Computed values

The etch step (*O)3SiF + HF(g) + H2O(g) → (*O)2SiF2 + *OH + H2O(g) (HF breaking the Si-O back bond, with H2O as the proton's relay; once the site has reacted with 1 HF) on bare α-quartz SiO2(0001), closed by siloxane bridges (1.44 nm² cell) was studied in rev-vdW-DF2//r2SCAN+rVV10 (remark: not checked against measurements), where its energy change on co-adsorbing the two unreacted molecules (negative means bound) equals -0.81 eV, its relative energy of the separated products (separated reactants = 0) equals 0.18 eV, its reaction energy from separated reactants to separated products at the most favorable site found equals -0.34 eV and its energy of reaction from infinitely separated reactants to surface-bound products prior to desorption equals -0.30 eV.
The etch step (*N)2(*NH)SiCl + HF(g) + H2O(g) → (*N)2(*NH)SiF + HCl(g) + H2O(g) (HF replacing Cl, with H2O as the proton's relay) on (0001) face of beta-Si$_{3}$N$_{4}$ bearing 6.0 chlorine atoms and 6.0 NH groups per square nanometer (1.50 nm² cell) was studied in HSE06-D3(BJ)//r2SCAN+rVV10 (remark: not checked against measurements), where its energy change on co-adsorbing the two unreacted molecules (negative means bound) equals -0.63 eV, its relative energy of the separated products (separated reactants = 0) equals -0.46 eV, its energy of reaction from infinitely separated reactants to surface-bound products prior to desorption equals -1.13 eV and its energy required to desorb both gaseous products equals 0.68 eV.
The etch step (*Ge)2(*GeH)Si(OH) + HF(g) + H2O(g) → (*Ge)2SiF(OH) + *GeH2 + H2O(g) (HF breaking the Si-Ge dimer bond, with H2O as the proton's relay) on dimerized Si$_{0.5}$Ge$_{0.5}$(100) with OH at the Si end and H at the Ge end of each dimer, on alternating sides of the row (at the Si that starts bonded to O at 1.66, Ge at 2.39, Ge at 2.39 and Ge at 2.46 Å, whose 2.46 Å bond breaks, 1.22 nm² cell) was studied in HSE06-D3(BJ)//r2SCAN+rVV10 with a ωB97M-V cluster correction (remark: not checked against measurements; one random arrangement of the alloy), where its energy change on co-adsorbing the two unreacted molecules (negative means bound) equals -1.17 eV, its relative energy of the separated products (separated reactants = 0) equals -1.43 eV, its energy of reaction from infinitely separated reactants to surface-bound products prior to desorption equals -1.69 eV and its desorption energy of the gas-phase product equals 0.26 eV.